Computed values

[DFT-r2SCAN] cubic AlNi in Pm3̄m, isolated 1.07 nm thick (111) slab, 13-atomic-layer slab, Al termination on both surfaces, ordered O overlayer adsorbed on the upper one at a coverage of 7.1 atoms/nm² (remark: this method missed its lab check on elements' work functions): (Φ_top + Φ_bottom)/2 = 4.04 eV